First-principles data

Task: estimate the r2SCAN, of the electrons alone, at long wavelengths result for Rb2TeSe4 in C2/m, No. 12.
Answer: refractive index 2.671 and birefringence 0.561

Task: estimate the r2SCAN, of the electrons alone result for AgNCl in Fddd, No. 70.
Answer: refractive index 1.768 and birefringence 0.094

Task: estimate the r2SCAN, of the electrons alone result for polar orthorhombic zirconium(IV) oxide.
Answer: refractive index 2.245 and birefringence 0.068
As measured, ZrO2 (phase not stated) has a refractive index of 2.05 and a size of the birefringence of 0.07.

Q: What does HSE06, of the electrons alone, at long wavelengths give for CsLuBiF7 in Cmcm, No. 63?
A: The refractive index is 1.530 and the birefringence is 0.017.

Task: estimate the r2SCAN, of the electrons alone, at long wavelengths result for Cs4BiBr3 in C2/m, No. 12.
Answer: refractive index 2.008 and birefringence 0.354

Task: estimate the r2SCAN, of the electrons alone, at long wavelengths result for KCuCl2 in C2/m, No. 12.
Answer: refractive index 1.659 and birefringence 0.127

Task: estimate the r2SCAN, of the electrons alone, at long wavelengths result for Pb(OH)2 (plumbous hydroxide) in Fdd2, No. 43.
Answer: refractive index 1.940 and birefringence 0.168
When Pb(OH)2 (orthorhombic, Pca21) is measured, the refractive index is 2.229 (at 589 nm).

Task: estimate the r2SCAN, of the electrons alone result for rocksalt lead monotelluride.
Answer: refractive index 4.843 and birefringence 0.000
Measurements on it find a refractive index of 5.8.